Calculated properties

With AM05, we obtain for the Ta-Ni-Ga compound TaNiGa (P-62m, #189) (remark: doubtful: it includes the strain energy of another functional's geometry) a formation energy of -0.4 eV/atom.
With DFT (r2SCAN), we obtain for the Au-Sn compound Au3Sn (P63/mmc, #194) a volume of 19 Å³/atom.
Calculations on Sc2O2IBr (C2/m) with vdW-DF2 yield a volume of 23 Å³/atom.
Calculations on Pt2Te2Cl3F (P1) with r2SCAN+rVV10 yield a formation energy of -0.7 eV/atom.
Calculations on FrLuSe2 (francium lutetium selenide) (R-3m, #166) ((10-10) in-plane biaxial strain of +0.8%) with DFT (PBEsol) (remark: without LO-TO splitting) yield a highest zone-center phonon of 166 cm-1.
Calculations on BaSr3Br4I4 (I4mm) with DFT (PBEsol) yield a volume of 34 Å³/atom.
Calculations on CuIr2Rh2RuW2 (C222, #21) with MACE-MPA-0 (machine-learned potential) yield a bulk modulus of 317 GPa.
Calculations on BaLu2O4 (barium lutetium oxide) (Cmcm, #63) with HSE06+BSE yield a refractive index at 589 nm with excitons of 2.106.